[r²SCAN+rVV10] orthorhombic (Pca2_1) Hf0.5Zr0.5O2(001) ferroelectric capacitor with Re(0001) electrodes at zero bias, 8 cation planes thick, ordered alloy, hcp Re strained to fit the film, abrupt single-domain model, polarization counted from cubic fluorite, at the interface that the polarization points away from (remark: not checked against measurements; the electrode is strained by up to 5.5%): areal density of contacts from the film's Zr to the electrode's Re = 15.1 per nm², shortest length of contacts from the film's Zr to the electrode's Re = 3.01 Å, mean length of contacts from the film's Zr to the electrode's Re = 3.34 Å